[r²SCAN ΔSCF on r²SCAN+rVV10 geometries] half-monolayer (2×1) phase of O in triply coordinated sites on Mo(110), Ga atom (bonded to 3 C, and to O of the surface) of intact adsorbed GaMe3, coverage 0.89 × 10¹⁴ cm⁻² (remark: its lab check passed, but had no case like this; its calibration, in a metal, may not carry over; at best metastable, as a reacted form is lower): Ga 2p3/2 core-electron binding energy (CEBE) from EF on a scale anchored to one measured line = 1116.60 eV
[r²SCAN ΔSCF on r²SCAN+rVV10 geometries] (0001)-oriented β-Si₃N₄ with surface concentrations of 6.0 × 10¹⁴ NH₂/cm² and 6.0 × 10¹⁴ NH/cm², Ga atom (bonded to 3 C, and to N of the surface) of intact adsorbed GaMe3, coverage 0.67 × 10¹⁴ cm⁻² (remark: its lab check passed, but had no case like this; its calibration, in a metal, may not carry over): Ga 2p3/2 BE (vs. E_vac of the adsorbate-free surface, one-point calibration to experiment) = 1120.03 eV
[r²SCAN ΔSCF on r²SCAN+rVV10 geometries] NH₂/H-terminated GaN(101̄0) (one NH₂ on each top-layer Ga, one H on each top-layer N), surface Ga atom (bonded to 3 N, and to N of the adsorbate; 1.8 Å below the adsorbate-free surface's top heavy atom) beside the adsorbed product of the step NH2* + aniline → NHPh* + NH3, coverage 1.01 × 10¹⁴ cm⁻² (remark: its lab check passed, but had no case like this; its calibration, in a metal, may not carry over; the product may have lower forms): Ga 2p3/2 BE (vs. E_vac of the adsorbate-free surface, one-point calibration to experiment) = 1121.13 eV
[HSE06 ΔSCF on r²SCAN+rVV10 geometries] bare (010)-oriented β-Ga₂O₃ surface, surface Ga atom (bonded to 3 O, and to O of the adsorbate; 0.1 Å below the adsorbate-free surface's top heavy atom; Ga-O 1.81 to 1.87 Å, Ga-adsorbate O 1.87 Å) beside reacted acetic acid (split into C2H3O2 (on Ga) and H (on O)), coverage 0.73 × 10¹⁴ cm⁻² (remark: its lab check passed, but had no case like this; the surface is metastable, as it has a lower form; its calibration, in a metal, may not carry over; other products may be lower): Ga 2p3/2 BE (vs. E_vac of the adsorbate-free surface, one-point calibration to experiment) = 1123.97 eV
[HSE06 ΔSCF on r²SCAN+rVV10 geometries] amorphous InGaZnO₄ with a surface OH density of 6.9 nm⁻², surface Ga atom (bonded to 4 O, and to N of the adsorbate; 2.3 Å below the adsorbate-free surface's top heavy atom) beside intact adsorbed HNMe2, coverage 0.86 × 10¹⁴ cm⁻² (remark: its lab check passed, but had no case like this; one small patch, and a learned potential made the glass; the surface is metastable, as it has a lower form; its calibration, in a metal, may not carry over): Ga 2p3/2 BE (vs. E_vac of the adsorbate-free surface, one-point calibration to experiment) = 1122.34 eV
[r²SCAN ΔSCF on r²SCAN+rVV10 geometries] pristine ruthenium (0001) substrate, Ga atom (bonded to 3 C, and to 3 Ru of the surface) of intact adsorbed GaEt3, coverage 0.99 × 10¹⁴ cm⁻² (remark: its lab check passed, but had no case like this; its calibration, in a metal, may not carry over; at best metastable, as a reacted form is lower): Ga 2p3/2 core-electron binding energy (CEBE) from EF on a scale anchored to one measured line = 1115.99 eV
[PBEsol ΔSCF on r²SCAN+rVV10 geometries] gaseous triisopropylgallium (Ga(iPr)3), Ga atom (bonded to 3 C), free molecule (remark: its lab check passed, but lacked some of these elements; its calibration, in a metal, may not carry over): Ga 2p3/2 core ionization energy (vacuum-level reference, calibrated using one measured peak) = 1122.43 eV
[PBEsol ΔSCF on r²SCAN+rVV10 geometries] bare NiSi(010), in the setting Pnma, whose b is the shortest axis, Ga atom (in Cl2Ga; bonded to 2 Cl, and to 2 Si of the surface) of reacted GaCl3 (split into Cl2Ga (on Ni and Si) and Cl (on Si)), coverage 0.89 per nm² (remark: its lab check passed, but had no case like this; the thin slab distorts; the surface is metastable, as it has a lower form; its calibration, in a metal, may not carry over; other products may be lower): Ga 2p3/2 core-electron binding energy (CEBE) from EF on a scale anchored to one measured line = 1116.39 eV
[r²SCAN ΔSCF on r²SCAN+rVV10 geometries] (101) surface of α-cristobalite SiO₂ with a single-silanol density of 4.9 nm⁻², Ga atom (bonded to 3 C, and to O of the surface) of intact adsorbed GaMe3, coverage 0.61 × 10¹⁴ cm⁻² (remark: its lab check passed, but had no case like this; its calibration, in a metal, may not carry over): Ga 2p3/2 BE (vs. E_vac of the adsorbate-free surface, one-point calibration to experiment) = 1121.96 eV
[HSE06 ΔSCF on r²SCAN+rVV10 geometries] pristine GaAs(110), surface Ga atom (bonded to 3 As, and to N of the adsorbate; 0.4 Å below the adsorbate-free surface's top heavy atom) beside intact adsorbed pyridine, coverage 0.74 × 10¹⁴ cm⁻² (remark: its lab check passed, but had no case like this; its calibration, in a metal, may not carry over): Ga 2p3/2 BE (vs. E_vac of the adsorbate-free surface, one-point calibration to experiment) = 1121.93 eV
[r²SCAN ΔSCF on r²SCAN+rVV10 geometries] Si(100)-(2×1), with one H on each dimer atom, Ga atom (in Cl3Ga; bonded to 3 Cl, and to Si of the surface) of reacted GaCl3 (inserted into a surface Si-Si bond), coverage 0.85 per nm² (remark: its lab check passed, but had no case like this; its calibration, in a metal, may not carry over; other products may be lower): Ga 2p3/2 BE (vs. E_vac of the adsorbate-free surface, one-point calibration to experiment) = 1122.47 eV
[r²SCAN ΔSCF on r²SCAN+rVV10 geometries] gaseous methylgallium (GaMe), Ga atom (bonded to C), free molecule (remark: its lab check passed, but lacked some of these elements; its calibration, in a metal, may not carry over): Ga 2p3/2 core ionization energy (vacuum-level reference, calibrated using one measured peak) = 1124.34 eV
[r²SCAN ΔSCF on r²SCAN+rVV10 geometries] (0001) face of wurtzite-structure ZnO after hydroxylation, carrying 5.6 OH bridges per nm², Ga atom (in C2H6Ga; bonded to 2 C, and to 2 O of the surface) of the adsorbed product of the step O-H* + GaMe3 → O-GaMe2* + CH4, coverage 0.92 × 10¹⁴ cm⁻² (remark: its lab check passed, but had no case like this; the slab has an unscreened polarization field; the slab's own field lowers the top's lines by roughly 0.2 eV against the substrate's; its calibration, in a metal, may not carry over; the product may have lower forms): Ga 2p3/2 BE (vs. E_vac of the adsorbate-free surface, one-point calibration to experiment) = 1119.70 eV
[PBEsol ΔSCF on r²SCAN+rVV10 geometries] gaseous gallium tribromide (GaBr3), Ga atom (bonded to 3 Br), free molecule (remark: its lab check passed, but lacked some of these elements; its calibration, in a metal, may not carry over): Ga 2p3/2 core ionization energy (vacuum-level reference, calibrated using one measured peak) = 1125.52 eV
[HSE06 ΔSCF on r²SCAN+rVV10 geometries] gaseous gallium trifluoride (GaF3), Ga atom (bonded to 3 F), free molecule (remark: its lab check passed, but lacked some of these elements; its calibration, in a metal, may not carry over): Ga 2p3/2 core ionization energy (vacuum-level reference, calibrated using one measured peak) = 1127.28 eV
[r²SCAN ΔSCF on r²SCAN+rVV10 geometries] pristine iridium (111) substrate, Ga atom (in Cl2Ga; bonded to 2 Cl, and to 2 Ir of the surface) of reacted GaCl3 (split into Cl2Ga (on Ir) and Cl (on Ir)), coverage 0.98 × 10¹⁴ cm⁻² (remark: its lab check passed, but had no case like this; its calibration, in a metal, may not carry over; other products may be lower): Ga 2p3/2 core-electron binding energy (CEBE) from EF on a scale anchored to one measured line = 1116.51 eV